crystal  symmetry  case  method  result
Cu₂MgSe₂  #166  -  DFT (r2SCAN)  effective mass of electrons in the (001) plane 0.10 m₀; c-axis electron effective mass 0.12 m₀
Zr₆RuBr₁₅  #229  -  r²SCAN+rVV10  closest Zr–Ru contact distance 2.56 Å; closest Zr–Br contact distance 2.70 Å
NbV₂Rh₃  #123  -  DFT (r2SCAN)  L* 84; colour parameter a* 0.00; CIE b* 0.00; CIELAB chroma C* 0.00
Ag₅Al₃  #12  -  DFT (r2SCAN)  stiffness matrix element C46 4.0 GPa
SrAgVTe₃  #11  -  r²SCAN+rVV10  calculated band gap with SOC 0.00 eV
TlPuO₄  #14  -  DFT (r2SCAN)  energy above the ground-state hull 96 meV/atom; atomization energy per atom 4.80 eV per atom; calculated density 8.46 g/cm3; formation energy with SOC -2.068 eV per atom
Mg2IrZn2  C2/c  193Ir Mössbauer spectrum  DFT (r2SCAN)  Ir IS vs. Ir metal -0.10 mm/s
PtSbSe₄  #12  -  r²SCAN+rVV10  number of 5d electrons per platinum atom in filled states 8.4; centre of gravity of the occupied Pt 5d states with respect to the Fermi energy -4.62 eV; number of 5s electrons per antimony atom in filled states 1.8; centre of gravity of the occupied Sb 5s states with respect to the Fermi energy -9.56 eV; number of 5p electrons per antimony atom in filled states 2.5; number of 4p electrons per selenium atom in filled states 4.3
CeCoPH  #129  -  DFT (r2SCAN)  interband ε2 at 0.5 eV 20; interband ε2 at 0.75 eV 20; interband ε2 at 1 eV 15; interband ε2 at 1.25 eV 21; interband ε2 at 1.5 eV 21; interband ε2 at 2 eV 21
CaCoTeO6  Cc  -  r²SCAN+U  density-of-states mass of conduction electrons 11 m₀; effective density of states in the conduction band at 300 K 9.7e+20 cm⁻³; energy separation to the next conduction band of the same spin 0.00 eV; energy separation to the opposite-spin conduction band minimum 0.34 eV; effective mass of a hole (m*h) 5.9 m₀; hole DOS mass mdh 5.6 m₀
BaMg₂Ag₂Sn₂  #166  -  DFT (r2SCAN)  Ba 5d projected DOS at the Fermi level (states/eV per Ba atom) 0.62; Ag 4d projected DOS at the Fermi level (states/eV per Ag atom) 0.033; Sn 5s projected DOS at the Fermi level (states/eV per Sn atom) 0.009; Sn 5p projected DOS at the Fermi level (states/eV per Sn atom) 0.36
Sn₃PoS₈  #166  -  hybrid DFT (HSE06)  calculated VBM–CBM gap 1.44 eV